Calculated properties

* amorphous InGaZnO4 of low density (4.75 g/cm³), O atom (of a hydroxyl; neighbours Zn at 1.96 Å (which has 4 O), Zn at 2.02 Å (4 O), In at 2.52 Å (5 O); H at 0.963 Å; 0.96 Å from the defect) at interstitial H (charge +1; as a hydroxyl; nearest metals Zn at 2.6 Å, Zn at 2.6 Å and In at 3.1 Å), 1 eV broadening, energy scale calibrated to ZnO's measured peak: r2SCAN with half a core hole (remark: not checked against measurements; a learned potential made the glass) O K-edge XAS cross section at the maximum of the sole peak 1.43 Mb